Computed values

| compound | symmetry | functional | remark | ΔH<sub>mix</sub> relative to Sr<sub>3</sub>ZrSn<sub>2</sub>O<sub>9</sub> (Cmmm) and Sr<sub>3</sub>ZrHf<sub>2</sub>O<sub>9</sub> (Cmmm) [meV atom⁻¹] |
|---|---|---|---|---|
| SnHfZrSr$_{3}$O$_{9}$ | Amm2, #38 | PW91 | doubtful: the cell and its end members may not have kept one structure | -6.812 |